bond-breaking step that turns adsorbed CHCHCHCHC into adsorbed CCHCHCHC plus hydrogen adatom on Al/Ru-terminated RuAl(110) / harmonic transition-state theory on r2SCAN+rVV10//rev-vdW-DF2 (remark: the same calculation in rev-vdW-DF2 missed its lab check on barriers; the slab's lower magnetic state isn't used) / log10 of the backward rate constant in s⁻¹ (300 °C, per site at unit coverages): 6.3
galena (PbS) (space group Fm-3m), interstitial F, with the pure elements as reservoirs / r2SCAN+rVV10 with HSE06 band edges (remark: a lower state may be missing; not checked against measurements) / formation energy with Fermi level in mid gap: -2.72 eV / most stable charge with Fermi level in mid gap: -1 e
protolysis WO2Cl2 + (CH3)2NNH2 → WO2(CH3N(CH3)NH)Cl + HCl (gas phase) / ωB97M-V//ωB97X-D3(BJ) (remark: this method missed its lab check on transition metals' reaction enthalpies) / reaction enthalpy at 298 K: -7.5 kJ/mol / Gibbs energy of reaction at 100 °C and 1 bar: 4.1 kJ/mol / Gibbs energy of reaction at 200 °C and 1 bar: 7.2 kJ/mol / Gibbs energy of reaction at 300 °C and 1 bar: 10.2 kJ/mol / Gibbs energy of reaction at 400 °C and 1 bar: 13.1 kJ/mol
α-cristobalite SiO2(101) with 4.9 single silanols per nm², band of the C-C stretch of CH bonded to two C and Hf (the higher in wavenumber of 2 such; 2 modes per cell) at the reacting site before the step O-Hf(C5H5)(NMe2)(OH)* + H2O → O-Hf(C5H5)(OH)2* + HNMe2 (earlier: HfCp(NMe2)3 binds at O-H and loses NMe2 as HNMe2, then H2O replaces the grafted group's NMe2 with OH, releasing HNMe2), 1.6 nm² cell / PBEsol (remark: such values missed their lab check in r2SCAN+rVV10) / harmonic wavenumber (intensity-weighted mean): 1374 cm-1
a-InZnO (In:Zn = 1:2), O atom (bonded to 1 In and 3 Zn; 4.00 Å from the defect) at interstitial H (charge +1; as a hydroxyl; nearest metals Zn at 2.4 Å, Zn at 2.5 Å, Zn at 2.6 Å, Zn at 2.7 Å and In at 2.7 Å) / r2SCAN (remark: not checked against measurements; a learned potential made the glass; without the cell's charged background, about 0.2 eV higher per unit of positive charge; with the core hole its sign may differ) / initial-state O 1s binding-energy shift (relative to its element's mean in the defect-free film): -0.02 eV / initial-state O 1s binding-energy shift (relative to the same atom without the defect): -0.09 eV
short-circuited Ru(0001)/Hf0.5Zr0.5O2(111)/Ru(0001) capacitor with a polar Pca2_1 film, 6 cation planes thick, ordered alloy, hcp Ru strained to fit the film, abrupt single-domain model, polarization counted from cubic fluorite, with Mo in place of all the outermost cations and 1 O added for each outermost cation at its top interface, at the top electrode / RPBE on r2SCAN+rVV10 geometries (remark: the same calculation in r2SCAN+rVV10 missed its lab check; rough, as the potential in the film isn't linear; includes any change in the interface's bonding) / change in the electron barrier on polarization switching (pointing away from the electrode minus toward it): 0.17 eV
oxidation of the Si-H bond of SiH(SiH3)2-H by H2O2 in HF-containing aqueous solution, SiH(SiH3)2-H modelling Si, 3 further explicit waters, etchant at 1 mol/L, its parts already together, one-step oxidation / r2SCAN-D4/SMD//B3LYP-D4 (remark: this method missed its lab check) / Gibbs energy of the transition state relative to the separated reactants (Si-O forms, H-O forms, Si-H breaks, O-O breaks and 4 H transfers, 25 °C): 103.6 kJ/mol
Cl2 adsorbed on Si(111), with one Cl on each top Si atom, coverage 0.87 per nm², intact / RPBE-D3//r2SCAN+rVV10 (remark: not checked against measurements) / adsorption energy (negative if bound): -0.14 eV
the gas-phase ligand exchange SiH3OCH3 + BH3 → SiH4 + BH2OCH3 / transition-state theory with Eckart tunneling on ωB97M-V//ωB97X-D3(BJ) (remark: not checked against measurements; overstated, as the saddle lies below the reactants) / log10 of the reaction probability per collision (100 °C, high-pressure limit): -4.3 / log10 of the reaction probability per collision (200 °C, high-pressure limit): -4.4 / log10 of the reaction probability per collision (300 °C, high-pressure limit): -4.5 / log10 of the reaction probability per collision (400 °C, high-pressure limit): -4.5
gaseous InMeCl2, name: dichloro(methyl)indium / binary-encounter-Bethe (BEB) theory on Hartree-Fock orbitals with an ωB97M-V threshold (remark: this method missed its lab check) / peak total electron-impact ionization cross section: 12.7 Å²
bare RuO2(110), ordered monolayer of the carboxylic acid C9H18O2 (R-COOH → RCOO* + H*, R = octyl, H* on a surface anion) / BEEF-vdW on rev-vdW-DF2 geometries (remark: this kind of calculation missed its lab check; r2SCAN+rVV10's magnetism here may be an artefact; at one density or more, not every molecule is bonded to the surface; at one density or more, protons moved, so the layer isn't quite the equation's product; at one density or more, without spin, though the layer may be magnetic) / packing density with the lowest energy per molecule (out of 2.55, 3.4 and 5.1): 2.55 molecules/nm²
amorphous In-Zn oxide (In:Zn = 5:1), O atom (bonded to 3 In and 1 Zn; 2.89 Å from the defect) at an O vacancy holding two H (charge +2; as one H on metal and a hydroxyl; the missing O was bonded to 3 In; nearest metals In at 2.0 Å, In at 2.1 Å, In at 2.3 Å, Zn at 3.4 Å and In at 3.6 Å) / LAK on r2SCAN geometries (remark: such values missed their lab check; a learned potential made the glass) / quadrupole coupling C_Q of ¹⁷O: -1.98 MHz
bare β-Si3N4 (0001) surface, surface Si atom (bonded to 3 N, and to C of the adsorbate; 0.2 Å below the adsorbate-free surface's top heavy atom) beside intact adsorbed Ru(EtCp)2, coverage 0.67 per nm² / r2SCAN ΔSCF on r2SCAN+rVV10 geometries (remark: its lab check passed, but had no case like this; the surface is metastable, as it has a lower form; partly dissociated, with a bond stretched by over 18%) / core-level Si 2p3/2 binding energy (from the vacuum level of the adsorbate-free surface, calibrated to one measured line): 106.05 eV / core-level Si 2p3/2 binding-energy shift (relative to the substrate's own line): -0.76 eV / initial-state part of the Si 2p3/2 shift (relative to the substrate's own line): -0.58 eV / final-state (screening) part of the Si 2p3/2 shift (relative to the substrate's own line): -0.18 eV
amorphous HfO2 with 6.7 OH groups/nm², C atom (in CHF2; bonded to H and 2 F, and to O of the surface) of reacted CF2 (turned into CHF2 (with H from the slab, on Hf and O)), coverage 0.84 per nm² / PBEsol ΔSCF on r2SCAN+rVV10 geometries (remark: its lab check passed, but had no case like this; one small patch, and a learned potential made the glass; other products may be lower) / core-level C 1s binding energy (from the vacuum level of the adsorbate-free surface, calibrated to one measured line): 294.81 eV
gas-phase dissociative ionization e⁻ + MoOCl(NMe2) → MoOCl + NMe2⁺ (rearranged) + 2 e⁻ / r2SCAN-D4//ωB97X-D3(BJ) (remark: not checked against measurements; a ground state's spin is unsure) / thermochemical threshold energy at 0 K: 9.24 eV
formation of [Ce(C4H4O5)(H2O)6]⁺ from [Ce(H2O)8]³⁺ and C4H4O5²⁻ in aqueous solution with release of 2 H2O, ligand, in any protonation state: L-malate / r2SCAN-D4/SMD//B3LYP-D4 with no outer waters (remark: the same calculation in ωB97M-V/SMD missed its lab check; the method's mean absolute error on like measurements is 10.1 log units; Ce's f orbital was held fixed, which can move it by several kJ/mol) / log10 of the binding constant at 25 °C: 14.0
HfOF2 in the amorphous phase, reaction Hf(C2H5)* + 3 F* → Hf vacancy + HfF3(C2H5)(g) at a top Hf atom (originally bonded to 6 F), 1.39 nm² cell / rev-vdW-DF2//r2SCAN+rVV10 (remark: not checked against measurements; a state may be metastable; one site of one small amorphous model) / desorption energy of the etch product: 2.17 eV
Si vacancy with added 3 H near the interface of SiO2 on 4H-SiC(11-20), 2.3 Å into the 4H-SiC from interface 1 / r2SCAN (remark: one site in one model; the defect moves or rebonds away from this site; its rebonding leaves an atom further out short of a bond; not checked against measurements) / binding energy (positive if bound) relative to 3 separate atoms of interstitial H 6.8 Å into the 4H-SiC (Fermi level at the VBM of 4H-SiC): 5.14 eV / binding energy (positive if bound) relative to 3 separate atoms of interstitial H 6.8 Å into the 4H-SiC (Fermi level at mid-gap of 4H-SiC): 11.25 eV
a-Si:H with C_H = 10 at.% (simulation cell: H12Si108), reaction Si-H + NH3 → Si-NH2 + H2 of one molecule with one Si-H bond, at one 1.5 Å bond picked as typical, with the attacked Si bonded to H at 1.50, Si at 2.30, Si at 2.32 and Si at 2.32 Å, and the leaving H to 1 Si / r2SCAN+rVV10 (remark: this method missed its lab check on reaction energies; a learned potential made the glass; some cells of the glass have a lower form) / reaction energy (from the free gas and the empty glass, with the by-product removed to the gas, negative if favourable): -0.29 eV
HfN (space group Fm-3m), interstitial Ar, Ar takes a site of N and pushes that atom out, under 1 bar of Ar, if no compound forms / RPBE on rescaled r2SCAN geometries (remark: not checked against measurements; the small cell strains the interstitial, raising its energy) / log10 of the solubility in Ar atoms per host atom (100 °C): -191.6 / log10 of the solubility in Ar atoms per host atom (400 °C): -109.2 / log10 of the solubility in Ar atoms per host atom (800 °C): -71.0
oxygen vacancy (V_O) close to the interface of arsenic-terminated GaAs(001) with Al2O3, 4.0 Å into the amorphous Al2O3 from interface 1, the upper As-terminated (001) face of GaAs against Al2O3, at a site bonded to 3 Al / TASK (remark: one site in one model; not converged with the cell's size; a lower structure may be missing; the same calculation in HSE06 missed its lab check) / transition level above valence band of GaAs (+2/0): 0.05 eV
alpha-Al2O3 (space group R-3c), Pt on Al's site, charge -1, spin 1, about C3 symmetry, nucleus: Al with 6 O at 1.84 to 2.01 Å, 2.81 Å from the atom with the most spin, mean of 3 alike / PBEsol on HSE06 geometries (remark: the isotropic part lacks core polarization) / isotropic ²⁷Al hyperfine coupling a: -3.12 MHz / axial ²⁷Al hyperfine coupling b (A∥ = a + 2b): 0.62 MHz
a-InGaO (In:Ga = 2:1), In atom (with a share of the trapped electrons; neighbours O at 2.17, 2.19, 2.24 and 2.30 Å; nearest metal In at 2.86 Å; 5.88 Å from the defect) at interstitial H (charge -1; as a hydroxyl; nearest metals In at 2.6 Å, In at 2.6 Å, In at 2.8 Å, In at 2.9 Å and In at 3.3 Å) / LAK ΔSCF on r2SCAN geometries (remark: not checked against measurements; a learned potential made the glass; metals trap two of the electrons, and in HSE06 such forms are almost never as stable as charge +1; without the cell's charged background, about 0.2 eV higher per unit of positive charge) / core-level In 3d binding-energy shift (relative to its element's mean in the defect-free film): -0.41 eV
monoclinic Ga1 In1 O4 Zn1 (space group P2/m, No. 10), defect pair of F substituting for O and Li substituting for Zn, with its cations ordered, on the O site with 3 In + 1 Zn neighbours at a mean 2.12 Å, net spin 1 μB at charge +1 and 0 μB at charge 0, in a metastable form at charge +1 / HISS (remark: such barriers missed their lab check, and real ones can be far lower) / classical capture barrier from the configuration-coordinate curves (electron capture at charge +1): 0.62 eV
GaN(10-10) (clean surface), Cl atom (bonded to Ti, and to Ga of the surface; one of 4 alike) of intact adsorbed TiCl4, coverage 1.01 per nm² / HSE06 ΔSCF on r2SCAN+rVV10 geometries (remark: not checked against measurements; partly dissociated, with a bond stretched by over 18%) / core-level Cl 2p3/2 binding-energy shift (relative to Cl bonded to Ti in gaseous TiCl4): -2.22 eV
F-terminated m-HfO2(-111) (18.3 F nm⁻²), reaction Hf(acnac)* + F* + Hacnac(g) → Hf(acnac)2* + HF(g) (acnac = 4-iminopent-2-en-2-olate) at a top Hf atom (originally bonded to 6 F; already out on the surface, 6.3 Å from its lattice site), in a rebuilt form of the surface, 1.31 nm² cell / RPBE//r2SCAN+rVV10 (remark: not checked against measurements; the surface has many rebuilt forms, and lower ones may exist; the surface is metastable, as it has a lower form) / reaction energy of the ligand's uptake: 0.02 eV
2H-MoSe2:Te (P63/mmc, [Te] = 3.2×10²⁰ cm⁻³, 1% of Se sites), bulk layered crystal, periodic array of neutral dopants, at the undoped r2SCAN+rVV10 lattice, no spin-orbit coupling / TASK on r2SCAN+rVV10 geometries (remark: not checked against measurements) / energy of the conduction valley at 0.25 of the way from K to H relative to the band edge (undoped host): 0.032 eV / change on doping in the energy of the conduction valley at 0.25 of the way from K to H relative to the band edge: 0.013 eV / depth of the valence valley at K below the valence band edge (undoped host): 0.330 eV / change on doping in the depth of the valence valley at K below the valence band edge: -0.005 eV
a-InGaZnO (In:Ga:Zn = 1:3:2), Ga atom (bonded to 5 O; 3.35 Å from the defect) at an O vacancy holding two H (charge +2; as one H on metal and a hydroxyl; the missing O was bonded to 1 Ga and 3 Zn; nearest metals Zn at 1.8 Å, Zn at 1.9 Å, Ga at 2.2 Å, Zn at 2.9 Å and Ga at 3.3 Å) / HSE06 on r2SCAN geometries (remark: such values missed their lab check; a learned potential made the glass; the sign means little, as η is near 1) / quadrupole coupling C_Q of ⁷¹Ga: 8.1 MHz
SiH4(ads) → SiH3(ads) + H(ads) on tetragonal WSi2(112) (Si termination, Si precoverage 7.2 nm⁻²), 1.24 nm² cell / harmonic transition-state theory on r2SCAN+rVV10//rev-vdW-DF2 (remark: the same calculation in rev-vdW-DF2 missed its lab check on clean surfaces' barriers; the surface itself rearranges; an adsorbed state may be short-lived) / log10 of the backward rate constant in s⁻¹ (300 °C, per site at unit coverages): -3.2
dissociation of adsorbed SiH3SiH to adsorbed SiH3 and SiH on Si-terminated HfSi(210) (lattice constants b < c < a) / r2SCAN+rVV10//rev-vdW-DF2 (remark: the same calculation in rev-vdW-DF2 missed its lab check; an adsorbate has partly split) / activation barrier from the adsorbed reactant: 0.69 eV
loss of one H atom from adsorbed HCOOH to the Ru(0001) surface, leaving COOH* and H*, at a PF3 precoverage of 2.9 per nm², 1.02 nm² cell / r2SCAN+rVV10//rev-vdW-DF2 (remark: not checked against measurements) / reaction energy (each species adsorbed separately): -0.72 eV
a-InZnO (In:Zn = 2:1), O atom (bonded to 3 In and 1 Zn at 2.08 to 2.50 Å), defect-free, quenched sample 5 / r2SCAN with semicore states (remark: such values missed their lab check; a learned potential made the glass) / quadrupole coupling C_Q of ¹⁷O: 3.52 MHz